Computed values

We ran r2SCAN, from the optical spectrum on MgHf2N3 (Immm) and found that its plasma energy of the free electrons is 5.41 eV.
When rutile-type osmium dioxide is calculated with r2SCAN, from the optical spectrum, the plasma energy of the free electrons is 3.34 eV.